Calculated properties

We ran r2SCAN on BaAg4 (Fmmm) and found that its free-carrier plasma energy without interband screening is 4.14 eV, its minimum Drude plasma frequency over polarization directions is 2.88 eV, its lowest plasmon excitation energy is 7.35 eV, its LSPR quality factor −ε′/ε″ (λ = 633 nm) is 0.46, its fraction of incident sunlight absorbed by an opaque specimen is 33 % and its visible light transmittance of a 10 nm film is 33 %.
When tetragonal Ir4Rh5Zn (No. 123) is calculated with r2SCAN, the free-carrier plasma energy without interband screening is 6.94 eV, the minimum Drude plasma frequency over polarization directions is 5.06 eV, the LSPR quality factor −ε′/ε″ (λ = 633 nm) is 0.68, the fraction of incident sunlight absorbed by an opaque specimen is 20 %, the visible light transmittance of a 10 nm film is 10 % and the energy width ΔE of the hyperbolic window is 0.00 eV.
We ran r2SCAN on tetragonal CSnTi2Zr (No. 123) and found that its free-carrier plasma energy without interband screening is 1.94 eV, its lowest plasmon excitation energy is 17.24 eV, its fraction of incident sunlight absorbed by an opaque specimen is 49 %, its visible light transmittance of a 10 nm film is 23 % and its mean imaginary dielectric constant ε₂ due to interband transitions at wavelengths of 800 to 2500 nm is 31.
We ran r2SCAN on cubic PdRhY2 (No. 225) and found that its free-carrier plasma energy without interband screening is 5.71 eV, its lowest plasmon excitation energy is 10.34 eV, its LSPR quality factor −ε′/ε″ (λ = 633 nm) is 0.46, its fraction of incident sunlight absorbed by an opaque specimen is 40 %, its visible light transmittance of a 10 nm film is 42 % and its mean imaginary dielectric constant ε₂ due to interband transitions at wavelengths of 800 to 2500 nm is 23.
We ran r2SCAN on hexagonal CSbSc2 (No. 194) and found that its free-carrier plasma energy without interband screening is 4.54 eV, its minimum Drude plasma frequency over polarization directions is 1.29 eV, its lowest plasmon excitation energy is 14.77 eV, its fraction of incident sunlight absorbed by an opaque specimen is 44 %, its visible light transmittance of a 10 nm film is 32 % and its energy width ΔE of the hyperbolic window is 0.00 eV.
We ran r2SCAN on hexagonal Ag2Al3Ba (No. 191) and found that its free-carrier plasma energy without interband screening is 5.09 eV, its minimum Drude plasma frequency over polarization directions is 4.99 eV, its lowest plasmon excitation energy is 11.23 eV, its LSPR quality factor −ε′/ε″ (λ = 633 nm) is 0.46, its fraction of incident sunlight absorbed by an opaque specimen is 36 % and its visible light transmittance of a 10 nm film is 25 %.
We ran r2SCAN on orthorhombic In3La2Zn (No. 25) and found that its free-carrier plasma energy without interband screening is 3.44 eV, its minimum Drude plasma frequency over polarization directions is 2.88 eV, its lowest plasmon excitation energy is 12.26 eV, its LSPR quality factor −ε′/ε″ (λ = 633 nm) is 0.18, its fraction of incident sunlight absorbed by an opaque specimen is 45 % and its visible light transmittance of a 10 nm film is 30 %.
When tetragonal CuGe2Ta (No. 129) is calculated with r2SCAN, the free-carrier plasma energy without interband screening is 2.27 eV, the minimum Drude plasma frequency over polarization directions is 1.76 eV, the lowest plasmon excitation energy is 19.18 eV, the fraction of incident sunlight absorbed by an opaque specimen is 45 %, the visible light transmittance of a 10 nm film is 16 % and the energy width ΔE of the hyperbolic window is 0.00 eV.
We ran r²SCAN+rVV10 on monoclinic La3OSn (No. 12) and found that its free-carrier plasma energy without interband screening is 1.74 eV, its minimum Drude plasma frequency over polarization directions is 1.21 eV, its lowest plasmon excitation energy is 9.03 eV, its fraction of incident sunlight absorbed by an opaque specimen is 51 %, its visible light transmittance of a 10 nm film is 36 % and its energy width ΔE of the hyperbolic window is 0.00 eV.
When monoclinic S4TaTi (No. 12) is calculated with r²SCAN+rVV10, the free-carrier plasma energy without interband screening is 3.56 eV, the minimum Drude plasma frequency over polarization directions is 1.28 eV, the lowest plasmon excitation energy is 21.30 eV, the interband threshold energy Eib is 0.58 eV, the fraction of incident sunlight absorbed by an opaque specimen is 62 % and the visible light transmittance of a 10 nm film is 46 %.